Simulation summary

Q: What does HSE06 hybrid DFT give for Co on the Dy site in bixbyite Dy$_2$O$_3$ (on the 8a site with 6 O neighbours at a mean 2.28 Å) (remark: this charge state isn't settled)?
A: The nearest-neighbour distance dNN of Co (neighbour: O), charge +4 is 1.83 Å and the off-center distance of the Co dopant, charge state +4 is 0.52 Å.

Task: estimate the r2SCAN+rVV10 result for the (11-20) face of 4H-SiC, initially bare, after uptake of 3.7 H per square nanometre (1.07 nm² cell) (remark: from a provisional projection).
Answer: mean ICOHP per H–C bond, added H with 1 C neighbours -7.96 eV and ICOBI bond index of the H–C bonds, averaged over added H with C coordination number 1 0.90

Task: estimate the HSE06 on r2SCAN geometries result for interstitial Mo in amorphous Y2Si2O7 (charge +5, Fermi level at mid-gap, mean over cells' lowest sites) (remark: not checked against measurements; a learned potential made the glass).
Answer: E_sol (ref. free Mo atom) -1.31 eV

Task: estimate the r2SCAN meta-GGA result for an In atom (with a share of the trapped electrons; neighbours O at 2.17, 2.22, 2.24, 2.31 and 2.31 Å; nearest metal Ga at 2.66 Å; 3.66 Å from the defect) at interstitial H (charge -1; as a hydroxyl; nearest metals Ga at 2.4 Å, Ga at 2.6 Å, Ga at 2.7 Å, Ga at 2.7 Å and Ga at 2.8 Å) in non-crystalline In-Ga oxide of metal composition In:Ga = 1:5 (remark: such values missed their lab check, which had only other elements; a learned potential made the glass; metals trap two of the electrons, and in HSE06 such forms are almost never as stable as charge +1).
Answer: ¹¹⁵In nuclear quadrupole coupling constant (C_Q) -240 MHz and ηQ 0.54

Q: What does r2SCAN meta-GGA give for a Ga atom (bonded to 5 O; 3.51 Å from the defect) at an O vacancy holding one H (charge -1; as H on metal; the missing O was bonded to 3 Ga; nearest metals Ga at 1.6 Å, Ga at 1.7 Å, Ga at 2.1 Å, Ga at 3.2 Å and Ga at 3.6 Å) in non-crystalline Ga-Zn oxide of metal composition Ga:Zn = 5:1 (remark: not checked against measurements; a learned potential made the glass; metals trap two of the electrons; without the cell's charged background, about 0.2 eV higher per unit of positive charge; with the core hole its sign may differ)?
A: The initial-state Ga 1s core-level binding energy shift relative to the Ga average in the defect-free film is -0.33 eV and the Ga 1s BE shift (initial state only, same atom, defective minus pristine) is 0.00 eV.

Task: estimate the HSE06 hybrid DFT result for the (V_O + C_O) complex in bromellite (BeO) (in the lowest form on its migration path) (remark: a rival form or path lies close; not checked against measurements).
Answer: lowest eigenvalue of the elastic dipole tensor in charge state -2, with the Fermi level at the VBM (positive for lattice expansion) 1.8 eV, middle principal elastic dipole moment at charge -2, Fermi level at VBM (sign convention: positive expands the crystal) 14.1 eV and largest eigenvalue of the defect force-dipole tensor at charge -2, with the Fermi level at the valence band edge (positive when the defect expands the lattice) 16.8 eV

Q: What does rev-vdW-DF2 give for H2O adsorbed on the Rh(211) surface precovered with 5.6 × 10^14 Cl atoms/cm² (1.07 nm² cell)?
A: The q_Bader(ads) is 0.08 e, the change in work function due to adsorption is -0.25 eV and the top harmonic vibrational frequency of the adsorbed species is 3556 cm^-1.

Q: What does ωB97X-D3(BJ) give for the transition state of the gas-phase ligand exchange PtF6 + Ga(CH3)3 → Pt(CH3)F5 + Ga(CH3)2F (triplet path)?
A: The breaking Pt–F bond length is 3.36 Å, the MBO of the breaking Pt–F bond is 0.00, the breaking Ga–C bond length is 2.94 Å, the MBO of the breaking Ga–C bond is 0.19, the r(Pt–C) for the bond being formed is 3.25 Å and the Mayer bond order of the forming Pt-C bond is 0.09.